First-principles data

Compound & Space group & System & Theory & Remark & Result \\
\hline
rhombohedral SrZn$_{3}$ intermetallic & R$\bar{3}$m & (11$\bar{2}$0) slab, slab thickness = 6.5 Å & r²SCAN & - & density of states within about 0.2 eV of the Fermi level 0.572 states/eV per atom \\
monoclinic As$_{2}$Te$_{3}$ & - & tellurium-site vanadium (site 3 of 3), substitution level 1/18 & r2SCAN+D3(BJ) & - & mean distance from the doped site to its 3 nearest neighbours 2.658 Å; change in volume per atom -2.855 % \\
CoSe2 & Fd-3m & (001) surface, 4.8 Å film & GGA-PBEsol & - & density of states within about 0.2 eV of the Fermi level 0.768 states/eV per atom \\
tetragonal Hf$_{2}$Ni intermetallic & I4/mcm & (101) slab, slab thickness = 10.0 Å & TM & - & work function 3.75 eV \\
hexagonal Hf$_{2}$NiAl$_{3}$ intermetallic & P6$_{3}$/mmc & - & r²SCAN & - & lattice constant a 5.222 Å; lattice constant c 8.163 Å \\
trigonal Al$_{3}$Ga$_{3}$P$_{4}$As$_{2}$ & P3m1 & neutral arsenic-on-aluminum antisite (AsAl) (site 1 of 3), pure-element reservoirs, 48-atom supercell & r²SCAN & - & formation energy 2.85 eV \\
hexagonal strontium calcium tin silicide (Sr$_{3}$Ca$_{3}$Sn$_{2}$Si) & P$\bar{6}$2c & - & PET-MAD-S 1.6 (machine-learned potential) & - & shear modulus (Hill average) 20.70 GPa; Young's modulus (Hill average) 51.10 GPa; highest zone-centre vibration of the computed cell 222.5 cm⁻¹; energy of mixing from SrCaSn and SrCaSi in the P-62m structure 7.061 meV/atom; Poisson's ratio (Hill average) 0.234; longitudinal speed of sound in a polycrystal 4.085 km/s \\
orthorhombic SrAgZn$_{2}$In intermetallic & Imm2 & (010) slab, slab thickness = 8.7 Å & HSE & doubtful: it includes the strain energy of another functional's geometry & surface energy 0.72 J/m² \\
Sc5Fe & P-1 & - & HISS & - & density of states within about 0.4 eV of the Fermi level 0.671 states/eV per atom \\
orthorhombic Fe$_{4}$Co$_{4}$PtNi intermetallic & Amm2 & - & HSE & - & calculated band gap 0.00 eV \\
trigonal calcium palladium antimonide (Ca$_{2}$Pd$_{9}$Sb$_{4}$) & P$\bar{3}$m1 & - & r²SCAN & - & density of states within about 0.4 eV of the Fermi level 0.451 states/eV per atom \\
cubic calcium magnesium oxide (Ca$_{6}$Mg$_{2}$O) & Fm$\bar{3}$m & oxygen-site nitrogen (NO), substitution level 1/4 & GGA-PBEsol & - & density of states within about 0.4 eV of the Fermi level 0.840 states/eV per atom \\
rhombohedral Al$_{2}$Ga$_{6}$P$_{5}$Sb$_{3}$ & R3m & neutral gallium-on-aluminum antisite (GaAl) (site 2 of 2), pure-element reservoirs, 48-atom supercell & TM & doubtful: it includes the strain energy of another functional's geometry & formation energy -0.04 eV \\
rhombohedral Ag$_{3}$Cu$_{7}$ intermetallic & R$\bar{3}$m & - & GAM & - & density of states within about 0.4 eV of the Fermi level 0.276 states/eV per atom \\
rhombohedral Al$_{5}$Ga$_{3}$P$_{2}$As$_{6}$ & R3m & aluminum-site magnesium (MgAl) (site 4 of 5), substitution level 1/15 & PET-OMAD-S (machine-learned potential) & - & substitution energy 0.62 eV \\
manganese nickel germanide (MnNi$_{4}$Ge) & - & (100) film, thickness ≈ 11 Å, indices referred to the ordered cell, Au substituted for the outermost Ni & HSE & doubtful & work function 4.94 eV \\
monoclinic GaIn$_{5}$TeSe$_{5}$ & Cm & sheet, 2 monolayers & HSE06+D3 & doubtful & electron affinity 4.17 eV \\
hexagonal TaAu$_{5}$ intermetallic & P$\bar{6}$2m & (10$\bar{1}$0) slab, slab thickness = 8.5 Å & HSE & doubtful: it includes the strain energy of another functional's geometry & surface energy 1.39 J/m² \\
trigonal RuMn$_{2}$C$_{6}$N$_{6}$ & P$\bar{3}$1m & neutral nitrogen-site vacancy (VN), pure-element reservoirs, 30-atom supercell & r2SCAN+rVV10 & doubtful: it includes the strain energy of another functional's geometry & formation energy 4.64 eV \\
tetragonal Ti$_{4}$FeRh intermetallic & P4/mmm & - & GGA-PBEsol & - & density of states within about 0.2 eV of the Fermi level 0.814 states/eV per atom \\
Y2Ag2Mg3 & C2/m & - & GGA-PBEsol & - & formation energy -0.25 eV per atom \\
rhombohedral Sn$_{6}$B$_{3}$O$_{9}$Br$_{2}$Cl & R3 & - & GGA-PBEsol & - & volume 18.5 Å³ per atom \\
CaIrIn2 & Cmcm & (010) surface, 10.4 Å film & GGA-PBEsol & doubtful & density of states within about 0.2 eV of the Fermi level 0.499 states/eV per atom \\
Sc2Zr3Zn2 & R3m & neutral Zr-on-Sc antisite (6-fold site), 28-atom cell, from the pure elements & PET-OMAD-S (machine-learned potential) & - & formation energy 0.33 eV \\